First-principles data

r2SCAN meta-GGA gives Y5Pd4In [P4/mmm] a density of states at the Fermi level of 0.54 per eV per atom. r2SCAN+rVV10 predicts that SiTe [P-3m1] has a density of states at the Fermi level of 0.072 per eV per atom. r2SCAN meta-GGA gives AgAu12In6 [P-1] a density of states at the Fermi level of 0.33 per eV per atom. r2SCAN meta-GGA gives La2Y3Sn4 [P21/c] a density of states at the Fermi level of 0.52 per eV per atom. r2SCAN meta-GGA gives PdPtCu3 [C2/m] a density of states at the Fermi level of 0.41 per eV per atom. r2SCAN+rVV10 gives Ca5Sb4 [Cmce] a density of states at the Fermi level of 0.054 per eV per atom. r2SCAN+rVV10 gives CaP15 [P-1] a density of states at the Fermi level of 0.29 per eV per atom. r2SCAN+rVV10 predicts that Y5Sb4Te [I4/mmm] has a density of states at the Fermi level of 0.20 per eV per atom. r2SCAN+U predicts that SrYNiO4 [I4mm] has a density of states at the Fermi level of 0.12 per eV per atom. r2SCAN meta-GGA predicts that TbPtSi [Pnma] has a density of states at the Fermi level of 0.42 per eV per atom. r2SCAN meta-GGA gives Ca3Au4Al2 [C2/m] a density of states at the Fermi level of 0.50 per eV per atom. r2SCAN meta-GGA predicts that NiPd8Cu2 [C2/m] has a density of states at the Fermi level of 0.91 per eV per atom. r2SCAN meta-GGA gives YRh4In3 [R-3m] a density of states at the Fermi level of 0.43 per eV per atom. r2SCAN+rVV10 predicts that WTe2I [Pmmn] has a density of states at the Fermi level of 0.36 per eV per atom. r2SCAN meta-GGA gives CaFeZnP [P4/nmm] a density of states at the Fermi level of 0.50 per eV per atom. r2SCAN meta-GGA gives TlCoPaS3 [Cmcm] a density of states at the Fermi level of 0.24 per eV per atom.